[PET-OMAD-S+D3(BJ) (machine-learned potential)] ordered GaTe0.75Se0.25 (No. 156), Bi substituting for Se (Bi(Se)), substituted fraction x = 1/4: substitution energy E_sub = 1.38 eV
[LDA] ScTaO4 (No. 7), neutral O vacancy (V(O)) (site 2 of 4), 24-atom supercell, elemental reference states: formation energy E_f = 6.89 eV
[PBE] RhCuAl4 (I422), (100) surface, 6.0 Å film (remark: doubtful): electronic DOS in a window of about ±0.2 eV centered on the Fermi energy = 0.414 states/eV per atom
[PET-OMat-S (machine-learned potential)] ordered GeS0.5Se0.5 (No. 11) (remark: doubtful: it includes the strain energy of another functional's geometry): enthalpy of formation = -0.23 eV per atom